Computed values

When Ni10TaCa (Pmmm) is calculated with r2SCAN, the site moments (Ca) is -0.04 μB and the site moments (Ta) is -0.11 μB.

When YRuZn2 (Pnma) is calculated with r2SCAN, the states at the Fermi level is 0.52 per eV per atom.

We ran r2SCAN on rammelsbergite (nickel diarsenide) and found that its interband ε2 (0.5 eV) is 16, its interband ε2 (0.75 eV) is 26, its interband ε2 (1 eV) is 25, its interband ε2 (1.25 eV) is 22, its interband ε2 (1.5 eV) is 25 and its interband ε2 (2 eV) is 30.

We ran r2SCAN on GaZnIrMn (F-43m) and found that its electrons per atom (filled shells, Mn 3d) is 5.7, its band centre from the Fermi level (filled shells, Mn 3d) is -3.37 eV, its electrons per atom (filled shells, Ir 5d) is 8.3, its band centre from the Fermi level (filled shells, Ir 5d) is -3.04 eV, its electrons per atom (filled shells, Zn 3d) is 9.9 and its band centre from the Fermi level (filled shells, Zn 3d) is -7.78 eV.

When Pt3Ta2S8 (Pbam) is calculated with r2SCAN, the mean Bader basin volume (Pt) is 18.3 Å³, the mean Bader basin volume (Ta) is 11.6 Å³ and the mean Bader basin volume (S) is 23.7 Å³.

We ran r²SCAN+rVV10 on YZrTe3 (C2/m) and found that its reflectance (450 nm) is 35 %, its reflectance (550 nm) is 35 %, its reflectance (633 nm) is 36 % and its reflectance (650 nm) is 35 %.

We ran r2SCAN on K2SiN2 (Ibam) and found that its volume is 16.5 Å³ per atom.

When CuY (Cmcm) is calculated with r2SCAN, the plasma frequency is 3.69 eV, the rms Fermi velocity is 3.61 ×10⁵ m/s, the resistivity times mean free path is 14.3 ×10⁻¹⁶ Ω m², the lowest plasma frequency is 3.30 eV, the highest plasma frequency is 3.99 eV and the resistivity times mean free path along best axis is 11.9 ×10⁻¹⁶ Ω m².